Simulation summary

| Crystal | Symmetry | Case | Theory | Remark | Surface formation energy [J/m2] |
|---|---|---|---|---|---|
| NaLi2Zr3Se4S2 (131) surface | Fddd | - | DFT-r2SCAN | - | 0.5 |
| Mg2In | P-62m | (30-32) surface | DFT-r2SCAN | - | 0.6 |
| Zn4In15GaO4N16 (110) surface | P1 | - | r2SCAN+rVV10 | - | 1.5 |
| BP3O6N2 (010) surface | P1 | - | DFT-r2SCAN | may be polar | 1.2 |